formula, space group, case, theory, remark, result
nitrogen diffusing along a symmetric Σ3 (112)[1-10] tilt boundary in FCC iridium, -, -, RPBE, the same calculation in r2SCAN missed its lab check, diffusion barrier of interstitial N along [1-10] 0.58 eV; diffusion barrier of interstitial N along [11-1] 1.24 eV
a shorted capacitor of polar (Pca21) HfO2 (001) between W(110) electrodes, -, "8 cation planes thick, bcc W strained to fit the film, abrupt single-domain model, polarization counted from cubic fluorite, with 1/2 O removed for each outermost cation at its top interface, polarized toward the top interface", HSE06 band edges on the r2SCAN+rVV10 line-up, this method missed its lab check, EC − EF at the interface that the polarisation points away from 2.16 eV; electron SBH at the interface on the head side of the polarization vector 1.91 eV; Φp (P pointing away from the interface) 3.96 eV; p-type Schottky barrier with polarisation pointing towards the interface 4.21 eV
HCHO* dissociation to CH2* and O* on Rh(111) with 1.9 preadsorbed methylcyclopentadienyl groups per nm², -, lateral cell area: 1.57 nm², RPBE//rev-vdW-DF2, not checked against measurements, "reaction energy E_rxn, non-interacting separate adsorbates -0.23 eV"
"hydroxylated α-cristobalite SiO2(101) (single silanols, 4.9 OH/nm²)", -, "band of the O-H stretch of OH bonded to Hf (the 3rd highest in wavenumber of 3 such; one mode per cell) at the reacting site before the step Hf-O-H* + InMe3 → Hf-O-InMe2* + CH4 (earlier: HfCl4 binds at O-H and loses Cl as HCl, then H2O replaces the grafted group's Cl with OH, releasing HCl (three times)), A_cell = 1.6 nm²", r2SCAN+rVV10, such values missed their lab check in r2SCAN+rVV10, harmonic frequency ω 3807 1/cm; band position with Morse anharmonic correction 3623 1/cm; harmonic band position after H → D exchange 2771 1/cm
β-gallium sesquioxide, -, "Mg_Ga-Al_Ga complex, charge 0, spin 1/2, on the Ga site with 6 O at a mean 2.00 Å and the Ga site with 6 O at a mean 2.00 Å, about C1 symmetry, nucleus: Mg with 6 O at 1.97 to 2.17 Å, part of the defect, 2.17 Å from the atom with the most spin", r2SCAN on HSE06 geometries, the isotropic part lacks core polarization, A_iso(²⁵Mg) 1.83 MHz; anisotropic ²⁵Mg hyperfine coupling constant b (A∥ = a + 2b) -0.17 MHz
clean p(2×2)-reconstructed Si(100) surface with asymmetric (buckled) dimers after uptake of 6.8 N atoms/nm², -, A = 1.18 nm² per surface cell, r2SCAN+rVV10, "a rebuilt layer, which a real surface needn't reach; from a provisional projection", "initial-state average ICOHP of the back bonds to Si left unbroken, for surface Si that gains 2 added N neighbours -5.51 eV; avg. ICOHP (Si–Si back bonds, intact), after modification, surface Si bound to 2 added N -5.71 eV"
2H-WSe2 (P63/mmc) with O on 2.08% of the Se sites (6.7×10²⁰ cm⁻³), -, "bulk layered crystal, periodic array of neutral dopants, at the undoped r2SCAN+rVV10 lattice, no spin-orbit coupling", TASK on r2SCAN+rVV10 geometries, not checked against measurements, "energy of the conduction-band valley at fractional position 0.25 along the K→H line relative to the conduction-band minimum, undoped host 0.097 eV; undoped-host depth of the valence-band extremum at K below the valence-band edge 0.222 eV; change upon doping in how far the K valence valley lies below the VBM 0.070 eV"
amorphous InGaZn4O7 capped with amorphous Al2O3, -, added N atom (bonded to 1 N at 1.40 Å and 3 Al at 1.99 to 2.14 Å; 1.7 Å into the amorphous Al2O3 from the interface) at an O vacancy with 2 N in place of 2 O beside it (charge +3; spin moment 1 μB; 0.8 Å into the amorphous Al2O3 from the interface) in a stack, HSE06, one small model of the interface; includes a wider rearrangement of the stack; atoms move off their sites, ground-state intrinsic atomic orbital (IAO) charge on the nitrogen atom -0.49 e
OsAl, Pm-3m, "W migration by the vacancy mechanism, on Al's site, paired with a vacancy of Al", PBEsol on r2SCAN geometries, not checked against measurements; activation energies built on it missed their lab check, "3D migration barrier 5.45 eV; peak energy of the highest impurity–vacancy exchange step, measured from the most strongly bound impurity–vacancy pair 5.45 eV"
polar orthorhombic (Pca21) Hf0.75Zr0.25O2 with Si on 6.25% of the cation sites, -, "stress-free, one quasi-random Hf23Zr7Si2O64 cell", r2SCAN+rVV10, not checked against measurements, lattice parameter a 5.281 Å; b lattice parameter 4.997 Å; cell parameter c 5.027 Å
In-Ga-O in the amorphous phase (In:Ga at. ratio 1:5), -, "O atom (neighbours Ga at 1.87 Å (which has 5 O), Ga at 1.97 Å (4 O), In at 2.03 Å (6 O); 3.56 Å from the defect) at an O vacancy (charge 0; the missing O was bonded to 4 Ga; nearest metals Ga at 1.9 Å, Ga at 1.9 Å, Ga at 2.4 Å, Ga at 2.8 Å and Ga at 3.1 Å)", HSE06 on r2SCAN geometries, such values missed their lab check; a learned potential made the glass; includes a lasting rearrangement of the glass, electric quadrupole coupling constant C_Q of the O-17 nucleus 4.89 MHz; quadrupole asymmetry parameter η 0.54
wurtzite ZnO, P63mc, "Ga on Zn's site next to a vacancy of O, net spin 1 μB at charge +2 and 0 μB at charge +1", HISS, one charge is never the lowest (negative U); the pair isn't bound at some charges; this method missed its lab check, ε(2+/+) − Ev 1.47 eV; Ec − ε(2+/+) 1.99 eV
NiSi2, Fm-3m, "Co migration by the vacancy mechanism, on Ni's site, paired with a vacancy of Ni, rich limits set by the pure elements or spontaneous vacancies, ignoring other compounds", r2SCAN, this method missed its lab check; an upper bound; diffusion in real samples may be far faster, activation energy for diffusion including vacancy formation in the nickel-rich limit 5.84 eV; activation energy for diffusion including vacancy formation in the silicon-rich limit 5.50 eV
atomic N on the Si/Ti-terminated C54-TiSi2(131) surface, -, "axes a < b < c, 1.4 N atoms/nm², most stable site", BEEF-vdW on rescaled rev-vdW-DF2 geometries, the same calculation in rev-vdW-DF2 missed its lab check on pure metals, binding energy of N to the surface with respect to gaseous NH3 minus 3/2 H2 (negative when exothermic) -0.65 eV
monoclinic As2Se3, P21/c, interstitial Co, r2SCAN+rVV10 with HSE06 band edges, a lower state may be missing; less sure for a partly filled d or f shell, ε(2+/+) − Ev 0.39 eV; Ec − ε(2+/+) 1.61 eV
clean NiSi(010) surface (indexed in Pnma with b as the shortest axis), -, "Cl atom (bonded to Ga, and to Ni of the surface) of intact adsorbed GaCl3, θ = 0.89 nm⁻²", r2SCAN ΔSCF on r2SCAN+rVV10 geometries, "its lab check passed, but had no case like this; the thin slab distorts; the surface is metastable, as it has a lower form; partly dissociated, with a bond stretched by over 18%; at best metastable, as a reacted form is lower", BE(Cl 2p3/2) relative to the Fermi edge with single-line experimental calibration 198.56 eV
4H-carborundum, #186, "O_i-S_C complex, 4H polytype, charge +1, spin 1/2, on the quasi-cubic site of C, about C1 symmetry, nucleus: C with 4 Si at 1.86 to 1.90 Å, 2.73 Å from the atom with the most spin", r2SCAN on HSE06 geometries, this charge is never the stable one, spin density integrated over the atom's Voronoi cell 0.057 electrons
Ga-Zn-O in the amorphous phase (Ga:Zn at. ratio 5:1), -, "O atom (neighbours Ga at 1.82 Å (which has 4 O), Ga at 1.84 Å (3 O), Ga at 1.88 Å (5 O); 2.59 Å from the defect) at an O vacancy holding two H (charge 0; as two H on metals; the missing O was bonded to 3 Ga; nearest metals Ga at 1.7 Å, Ga at 1.9 Å, Ga at 2.3 Å, Ga at 3.3 Å and Ga at 3.4 Å)", r2SCAN, not checked against measurements; a learned potential made the glass; with the core hole its sign may differ, initial-state ΔBE(O 1s) vs. the O mean in the defect-free film -0.16 eV; initial-state chemical shift of the O 1s XPS binding energy from the same atom's defect-free value -0.37 eV
In-Zn-O in the amorphous phase (In:Zn at. ratio 1:1), -, "Zn atom (bonded to 4 O at 1.86 to 2.22 Å), defect-free quenched configuration #6", HSE06 on r2SCAN geometries, such values missed their lab check; a learned potential made the glass, ⁶⁷Zn quadrupolar coupling constant C_Q 35.2 MHz
cubic boron monoarsenide, #216, "H_i defect, N↑ − N↓ equivalent to 1 μB at q = 0 and 0 μB at q = -1, higher-lying local minimum at q = -1", HISS, such values missed their lab check, "vertical optical emission energy, conduction band to defect, charge 0 before capture 0.19 eV; E_abs for electron photoemission to the conduction band from q = -1 (vertical) 0.58 eV; Eem^vert (h⁺ capture, initial q = -1) 1.57 eV; vertical optical ionization energy, hole to the valence band, initial charge state 0 1.96 eV"
H* on I-precovered (5.1 nm⁻²) Ru/Si-terminated CsCl-type RuSi(110), -, lateral cell area: 0.97 nm², rev-vdW-DF2, "this method missed its lab check on clean surfaces; the layer rearranges into a higher form than its reference, and a lower one may exist", E_form (ref. H2(g)) 0.08 eV; shift in adsorption energy vs. the clean surface (positive if weaker) 0.30 eV
orthorhombic HfO2 (hafnium(IV) oxide), #29, "Y_Hf-C_O complex, ground-state configuration in each charge state", HSE06, the supercell may bias an open shell's anisotropy; not checked against measurements, "slope of the defect formation energy versus biaxial strain in the (001) plane (tensile positive) for charge state 0 -386 meV/%; dE_f/dε (uniaxial stress ∥ [100], tensile ε > 0, q = 0) -134 meV/%"
amorphous In-Zn oxide (In:Zn = 1:2), -, "Zn atom (bonded to 4 O; 2.37 Å from the defect) at interstitial H (charge -1; as H on metal; nearest metals Zn at 1.6 Å, In at 1.8 Å, Zn at 2.4 Å, Zn at 2.9 Å and Zn at 3.1 Å)", r2SCAN, such values missed their lab check; a learned potential made the glass; usually not the lowest form at this charge, ⁶⁷Zn quadrupolar coupling constant C_Q 16.4 MHz; quadrupole asymmetry parameter η 0.45
clean GaP (110), -, "reaction Be (adatom) + Ga (top layer) → Be (top layer) + Ga (adatom) (an adatom's exchange into the top layer), lateral cell area of 1.25 nm²", HSE06-D3(BJ)//r2SCAN+rVV10, not checked against measurements, activation energy Ea 0.41 eV; activation energy of the reverse reaction 1.77 eV